Simulation summary

Ga₂CaSi₂As₂ [R3̄m]; HSE06, with r²SCAN's spin-orbit correction; calculated bandgap of the photodiode absorber 0.73 eV
orthorhombic SrSnO3 [Pnma], wavelength: 248, thickness: 2000, diameter: 50, bias: 3, gap: HSE06, bands: semilocal; HSE06, with r²SCAN's spin-orbit correction; calculated bandgap of the photodiode absorber 3.54 eV
In₂Ca₂O₅ [Cmcm], wavelength: 248, thickness: 2000, diameter: 80, bias: 5, gap: HSE06, bands: semilocal; HSE06, with r²SCAN's spin-orbit correction; calculated bandgap of the photodiode absorber 3.92 eV
AlGaHgSiAs₄ [I4̄], wavelength: 940, thickness: 600, diameter: 5, bias: 1.2, gap: HSE06, bands: hse06; HSE06, with r²SCAN's spin-orbit correction; calculated bandgap of the photodiode absorber 0.82 eV
PbGa2O5 [Cmcm], wavelength: 355, thickness: 2000, diameter: 80, bias: 5, gap: HSE06, bands: semilocal; HSE06, with r²SCAN's spin-orbit correction; calculated bandgap of the photodiode absorber 2.36 eV
Mg₂TlSbO₆ [R3], wavelength: 266, thickness: 1000, diameter: 30, bias: 2, gap: HSE06, bands: semilocal; HSE06, with r²SCAN's spin-orbit correction; calculated bandgap of the photodiode absorber 3.15 eV
CaCdSe2 [R-3m], wavelength: 355, thickness: 2000, diameter: 50, bias: 3, gap: HSE06, bands: semilocal; HSE06, with r²SCAN's spin-orbit correction; calculated bandgap of the photodiode absorber 2.48 eV